1. ordered Sc₄.₅Al₁.₅N in P3̄m1, #164, neutral N monovacancy, 28-atom supercell, referenced to the pure elements: HSE06 hybrid DFT (remark: doubtful: it includes the strain energy of another functional's geometry) formation energy 4.76 eV
2. face-centered cubic Pd, substitutional Si, substituted fraction x = 1/27: PET-OMAD-S (machine-learned potential) substitution energy E_sub -2.04 eV
3. Co6Hf2ZrSi6 in C2/m, neutral Co-on-Si antisite (site 1 of 3), 30-atom cell, from the pure elements: DFT (PBEsol) formation energy 2.07 eV
4. Cs2SnHg2Te4 in C2/m: vdW-DF3-opt2 (remark: doubtful: it includes the strain energy of another functional's geometry) E_f -0.55 eV/atom